Simulation summary

- CaScAu2 (Fm-3m): DFT-PBEsol energy of formation -0.7 eV per atom
- monoclinic CuPd₃O₄ (copper palladium oxide) (P2/m, No. 10): r2SCAN+U energy of formation -0.6 eV per atom
- trigonal Cu₃Zn₂Ga intermetallic (P3m1, No. 156): DFT (r2SCAN) energy of formation -0.1 eV per atom
- tetragonal TaOBr₃ (P4₂/mnm, No. 136): DFT (r2SCAN) energy of formation -1.7 eV per atom